[RPBE ΔSCF on r2SCAN+rVV10 geometries] clean RuAl(110), Pt atom (bonded to 3 C, and to 2 Al and 2 Ru of the surface) of intact adsorbed Pt(MeCp)Me3, coverage 1.00 per nm² (remark: not checked against measurements; partly dissociated, with a bond stretched by over 18%; at best metastable, as a reacted form is lower; less sure for a transition metal in a compound): core-level Pt 4f7/2 binding-energy shift (relative to Pt bonded to 8 C in gaseous Pt(MeCp)Me3, after adding the adsorbate-free surface's work function) = -2.08 eV
[RPBE//rev-vdW-DF2] the reaction SiI3N(CH3)2* → SiI2N(CH3)2* + I* on Si-terminated tetragonal WSi2(112): energy of the transition state relative to the gas-phase reactant = 0.71 eV
[ωB97M-V//ωB97X-D3(BJ)] gas-phase dissociation TaCl4(NMe2)⁺ → TaCl3(NMe2) + Cl⁺ (remark: not checked against measurements): dissociation energy at 0 K = 8.15 eV
[r2SCAN+rVV10] anatase TiO2 with 1 Sc for Ti and 1 F for O in 16 formula units, lowest arrangement found, stress-free, space group Pmm2, the ideal anatase cell's axes a ≤ b (remark: this method missed its lab check): soft-mode frequency along a = 248 cm-1, soft-mode frequency along b = 97 cm-1, soft-mode frequency along c = 323 cm-1, soft-mode share of the ionic permittivity along a = 0.61, soft-mode share of the ionic permittivity along b = 0.10, soft-mode share of the ionic permittivity along c = 0.39